Simulation summary

tin germanide SnGe3 (space group P2/m, No. 10) by r2SCAN+rVV10 => electronic DOS in a window of about ±0.2 eV centered on the Fermi energy 0.045 states/eV per atom
Sc5Si2Sb (space group Fmmm, No. 69), neutral V_{Sb}, 32-atom cell, from the pure elements by HSE06 hybrid DFT (remark: doubtful: it includes the strain energy of another functional's geometry) => ΔE_f 4.50 eV
ScIn3Ga2Al4N10 (space group C2, No. 5) by r2SCAN meta-GGA => alloy formation enthalpy from the I-4m2 parent compounds In2GaAl2N5 and Sc2GaAl2N5 -3.484 meV/atom
Mo2STe3 (space group Pmm2) by CAM-B3LYP => calculated largest energy gap near the Fermi level 3.132 eV, calculated occupied-unoccupied gap 3.132 eV
scandium molybdenum carbide ScMoC2, (11-20) surface slab, about 8 Å thick (on the ordered crystal's own axes), with Hf for the outermost Sc by GGA-PBEsol => mean distance to the closest neighbouring atom 2.021 Å, thickness t measured between outermost atomic centres 6.349 Å, d_NN between a substituted site and the rest of the film 2.172 Å
Al4PAsSb2(11-20) surface (space group P3m1, No. 156), 10.3 Å film by GGA-PBEsol => E_surf 0.54 J m-2
delafossite ScCuO2(11-20) surface (space group R-3m, No. 166), 4.8 Å film by HSE06 hybrid DFT => E_surf 1.21 J m-2
MoP (space group P3m1), F substituting for P, 1 in 18 by GGA-PBEsol => substitution energy 1.33 eV
In7GaAs6Sb2 (space group Pm, No. 6), neutral V_{Sb} (next to 4 In), 32-atom cell by HSE06 hybrid DFT => calculated occupied-unoccupied gap 0.000 eV
intermetallic TaPtIn (space group F-43m, No. 216) by PET-OMat-S (machine-learned potential) => shear modulus (VRH average) 55.82 GPa, polycrystalline Young's modulus (Hill) 149.6 GPa, C11 219.3 GPa, C12 124.7 GPa, C44 62.31 GPa, Poisson's ratio (Voigt–Reuss–Hill average) 0.340
copper hafnium bromide Cu2HfBr6 (space group R-3, No. 148) by r2SCAN+D3(BJ) => a-axis length 6.678 Å, unit-cell edge length c 18.45 Å
Fe2Si (space group P-3m1), Mo substituting for Si, 1 in 12 by GGA-PBEsol => substitution energy 1.68 eV
intermetallic Pd4Cu(110) surface (space group I4/mmm, No. 139), 3.9 Å film by PET-OMat-S (machine-learned potential) => E_surf 1.51 J m-2
Mg2GeO4(010) surface (space group Pbam, No. 55), 13.5 Å film by HSE06 hybrid DFT => mean distance to the closest neighbouring atom 1.914 Å, geometric slab thickness excluding atomic radii 12.35 Å, closest atom–atom distance 1.819 Å
intermetallic Co3CuNi (space group Cm, No. 8) by PBEsol+DMFT => largest paramagnetic-state d-shell local moment at long times 1.081 μB, maximum equal-time d-shell moment 1.686 μB, quasiparticle mass enhancement factor m*/m_b 2.849
wadsleyite (Mg2SiO4) (space group Imma), Sb substituting for Si, 1 in 4 by DFT-LDA => total spin moment m_s of the cell 0.933 μB, maximum local spin moment 0.205 μB
beta-RbCuC2 by GGA-PBEsol => calculated direct gap E_g,dir 1.798 eV
Au3SbBi2, (100) surface slab, about 14 Å thick ({11-20} on the underlying hexagonal axes) by HISS (remark: doubtful: this k-mesh is coarse for a metal) => E_vac − E_F 4.42 eV
zirconium titanium tungsten telluride ZrTiWTe6 (space group P312, No. 149) by rev-vdW-DF2 => electronic DOS in a window of about ±0.4 eV centered on the Fermi energy 0.624 states/eV per atom
EuI2 (space group P21/c), (001) surface, 7.7 Å film by HISS => valence band maximum below the vacuum level 6.14 eV
intermetallic SrMgAgZn(11-20) surface (space group R3m, No. 160), 9.3 Å film by PET-MAD-S 1.6 (machine-learned potential) => E_surf 0.74 J m-2
intermetallic AgCu2Al (space group Pmmn, No. 59) by GGA-PBEsol => B_0 138 GPa
Pd5Cu2Sb (space group I4/mmm) by optPBE-vdW => electronic DOS in a window of about ±0.2 eV centered on the Fermi energy 0.440 states/eV per atom
Al7P2As3Sb2 (space group R3m, No. 160) by r2SCAN meta-GGA => a-axis length 4.072 Å, unit-cell edge length c 70.01 Å